Computed values

Within DFT (PBEsol), trigonal Al3SbAs2 (P3m1, trigonal) (remark: doubtful) is found to have a static dielectric constant ε_0 of 12.5.